We ran DD-PBE0 on interstitial H in amorphous In-Ga-Mg oxide (In:Ga:Mg = 1:1:1) (mean over sites) (remark: a learned potential made the glass; not checked against measurements; leaves out levels buried in the valence band, so may be too shallow; some of its traps are shallow in r2SCAN, and may ionise in a larger cell) and found that its filled Kohn–Sham defect state relative to the conduction-band bottom, charge -1, hydroxyl neighbouring two trapped electrons is -2.36 eV.